Calculated properties

Crystal & Symmetry & System & Functional & Remark & Magnetic moment per atom [Bohr magnetons per atom] & lab value \\
\hline
intermetallic TiZn$_{2}$ & P6$_{3}$/mmc, hexagonal & - & revPBE & - & 0.4 & - \\
D022 Mn3Ga & I4/mmm & +1% uniaxial strain along [100] & PBE & - & 0.4 & unstrained Mn3Ga (D0_22, I4/mmm): saturation moment per atom = 0.1 μB \\
Al1 As1 Fe1 N1 & P3m1, trigonal & - & LDA & not the ground state & 0.9 & - \\
Fe2PdMn & P3m1 & +2% biaxial strain in the (0001) plane & rVV10 & not the ground state; doubtful & 0.7 & - \\
C1 F2 Gd2 & P-3m1, trigonal & - & HSE06 & - & 2.8 & - \\
MoCr2Sn6 & C222 & - & r2SCAN & not the ground state; doubtful & 0.7 & - \\
strontium cobalt arsenide (SrCo$_{2}$As$_{2}$) & I4/mmm, tetragonal & - & PBE & - & 0.2 & - \\
intermetallic LaMnMg$_{2}$ & P4/mmm, tetragonal & - & LAK & - & 1.0 & - \\
intermetallic Al$_{2}$Mo & Fm-3m, cubic & on the lattice of Al2Cu & rSCAN & doubtful & 0.4 & - \\
barium iron lead oxide (BaFe$_{2}$PbO$_{6}$) & P4/mmm, tetragonal & - & HSE03 & - & 0.8 & - \\
Mn2 S1 Se1 & P-6m2, hexagonal & at 10 GPa & PBEsol & - & 0.0 & - \\
CrO2 & Pnma & spins ferromagnetic & r2SCAN & - & 0.7 & CrO2 (P42/mnm): saturation moment per atom = 0.677 μB (extrapolated to 0 K) \\
B6 Gd3 Si1 W1 & Cmcm, orthorhombic & - & PBE+U & - & 2.0 & - \\
rutile-type vanadium(II) fluoride & - & +0.5% biaxial strain in the (001) plane & PBE & - & 1.0 & - \\
vanadium tin sulfide (VSnS$_{4}$) & P3m1, trigonal & -1% biaxial strain in the (0001) plane & LDA & - & 0.2 & - \\
BaVO2S & Pmm2 & +2.25% uniaxial strain along [010] & rev-vdW-DF2 & - & 0.2 & - \\
Ni2 O9 P2 V1 & I4cm, tetragonal & - & PBE+U & - & 0.2 & - \\
copper hafnium vanadium oxide (Cu$_{2}$HfVO$_{4}$) & P4/mmm, tetragonal & at 8 GPa & PBEsol & - & 0.3 & - \\
intermetallic Mn$_{5}$FeSn$_{2}$ & Amm2, orthorhombic & - & LDA & - & 2.2 & - \\
intermetallic Mn$_{2}$GaAl & Pmmm, orthorhombic & spins alternating (001) planes & RPBE & - & 0.0 & - \\
scandium bismuth iron oxide (Sc$_{2}$BiFeO$_{6}$) & R3, rhombohedral & +4.5% biaxial strain in the (11-20) plane & LDA & - & 0.5 & - \\
CdCu3SnSiO8 & R3m & -3% biaxial strain in the (0001) plane & PBEsol & - & 0.2 & - \\
intermetallic Fe$_{2}$NiSn & Ama2, orthorhombic & - & PBE & - & 1.2 & - \\
NaVO2 & C2/m & on the lattice of NaCrO2 & HSE06 & - & 0.0 & - \\
manganese chromium germanide (MnCrGe$_{2}$) & Fm-3m, cubic & - & r2SCAN+rVV10 & - & 0.7 & - \\
Ti2W2C3N & Fmm2 & - & r2SCAN & - & 0.2 & - \\
CdCr$_{2}$O$_{4}$ (cadmium chromite) & Fd-3m, cubic & on the lattice of CoCr2O4 & PBEsol & - & 0.9 & - \\
intermetallic Co$_{2}$PtPd & Pmmm, orthorhombic & spins ferromagnetic & LDA & - & 1.1 & - \\
sodium lithium vanadium oxide (Na$_{3}$Li$_{2}$VO$_{4}$) & Pmn2$_{1}$, orthorhombic & - & PBE+U & - & 0.2 & - \\
intermetallic NiPd & R-3m, rhombohedral & - & LDA & - & 0.5 & - \\
PdRuSi & P-62m & - & WC & - & 0.1 & - \\
intermetallic AuNi$_{6}$Al & P4/mmm, tetragonal & - & PBEsol & - & 0.2 & - \\